Computed values

Q: What does RPBE on r²SCAN geometries give for Pd replacing Ru in ruthenium aluminide [No. 221] (remark: not checked against measurements)?
A: The heat of solution of palladium (references: bulk Pd and bulk Ru) is -0.90 eV.

Task: estimate the r²SCAN result for one Mg interstitial in porous carbon-doped oxide (SiCOH) with a methyl-to-Si ratio of 2/3 (charge +2, Fermi level at mid-gap, mean over cells' lowest sites) (remark: not checked against measurements; the glass is a bond-switching model).
Answer: formation energy with μ_Mg = E(bulk Mg) 0.83 eV and solution energy referenced to the isolated Mg atom -0.88 eV

Q: What does PBEsol on rescaled r²SCAN geometries give for one F atom captured by the W monovacancy in tungsten mononitride [No. 221] (F next to 3 W, host N displaced off the lattice sites, including the vacancy's formation, F taken from F2 gas, removed W referred to the pure element) (remark: not checked against measurements)?
A: The solution energy without ZPE correction is 0.34 eV and the solution energy including r2SCAN zero-point energy is 0.37 eV.

Q: What does RPBE on r²SCAN geometries give for the Ge interstitial in tantalum disilicide [No. 180] (remark: not checked against measurements; it pushes an atom of Si off its site)?
A: The heat of solution of Ge from bulk germanium is 4.60 eV.